{"compound": "monoclinic ZrSnF6", "space_group": "P2/c, No. 13", "method": "r2SCAN+rVV10", "calculated band-gap energy [eV]": 4.25}
{"compound": "Tl2BaCa(PO4)2", "space_group": "P-3m1", "method": "HSE06", "E_f [eV/atom]": -2.42}